r2SCAN gives the neutral P vacancy (VP) in orthorhombic Ga4AlN4P in Imm2, orthorhombic (supercell size: 50 atoms) an electronic DOS in a window of about ±0.4 eV centered on the Fermi energy of 0.099 states/eV per atom.
optPBE-vdW predicts that Al-site Cd (CdAl) in hexagonal Mg3Pt3Al2 in P63/mcm, hexagonal (1 in every 8 substituted) has an electronic DOS in a window of about ±0.4 eV centered on the Fermi energy of 0.380 states/eV per atom.
PBEsol gives the (11-20) surface of Ti4SiC2S in P-6m2 (4.6 Å film) an electronic DOS in a window of about ±0.2 eV centered on the Fermi energy of 0.534 states/eV per atom.
HSE06 predicts that monoclinic K17CaSe18 in Cm, monoclinic has a computed largest energy gap near the Fermi level of 0.905 eV and a computed HOMO-LUMO gap of 0.000 eV.
r2SCAN+SOC gives Mg-site Ca (CaMg) (13-fold site) in anticotunnite dimagnesium silicide (1 in every 32 substituted) an electronic DOS in a window of about ±0.4 eV centered on the Fermi energy of 0.163 states/eV per atom.
PBEsol+DMFT gives Fe-site Al (AlFe) (site 2 of 4) in cubic Fe13Ge3 in Pm-3m, cubic (1 in every 26 substituted) a largest long-lived d-shell local moment in the paramagnetic state of 2.395 μB and a largest instantaneous d-shell magnetic moment of 2.637 μB.
r2SCAN+SOC gives monoclinic AgPtAu2Al4 in P21, monoclinic a computed bandgap energy of 0.00 eV.
PET-OMat-S (machine-learned potential) predicts that orthorhombic PtCo3Rh2Al6 in Amm2, orthorhombic has a shear modulus (VRH average) of 54.20 GPa, a Hill-averaged Young's modulus of 147.5 GPa, a maximum zone-centre phonon frequency ω_max of the modelled cell of 383.9 cm^-1, a PtCo5Al6–PtRh5Al6 mixing energy (Cmmm endmembers as reference) of 12.19 meV atom⁻¹, a Poisson's ratio νH in the Hill approximation of 0.360 and a longitudinal sound speed in the polycrystalline material of 5.582 km s⁻¹.
HSE06 gives a (101) surface slab of Zr2Ge (thickness ~10 Å, Si replacing the outermost Ge atoms) a computed bandgap energy of 0.00 eV.
LDA gives the (010) surface of orthorhombic CaAs2 in Pnma, orthorhombic (7.6 Å thick) a computed bandgap energy of 0.76 eV.
LDA predicts that Ge substituting for In in InBi in P4/nmm (1 in 16) has an electronic DOS in a window of about ±0.4 eV centered on the Fermi energy of 0.358 states/eV per atom.
MACE-MPA-0 (machine-learned potential) gives the (100) surface of tetragonal europium dicarbide in I4/mmm, tetragonal (3.8 Å thick) an E_surf of 1.25 J/m^2.
PBEsol gives a neutral Ga antisite on the Hf site (GaHf) in trigonal Hf3Rh2NiGa3 in P31m, trigonal (supercell size: 27 atoms) an electronic DOS in a window of about ±0.4 eV centered on the Fermi energy of 0.500 states/eV per atom.
r2SCAN predicts that a neutral native vanadium interstitial in orthorhombic Zr3Ti3V4Si6 in Amm2, orthorhombic (supercell size: 32 atoms) has an electronic DOS in a window of about ±0.4 eV centered on the Fermi energy of 0.571 states/eV per atom.
LDA predicts that Ir-site Ru (RuIr) in trigonal IrAl6Si2 in P31m, trigonal (1 in every 6 substituted) (remark: doubtful: it includes the strain energy of another functional's geometry) has a substitution energy of 0.81 eV.
LDA gives the (11-20) surface of rhombohedral MgB in R-3m, rhombohedral (4.7 Å thick) (remark: doubtful: it includes the strain energy of another functional's geometry) an E_surf of 1.77 J/m^2.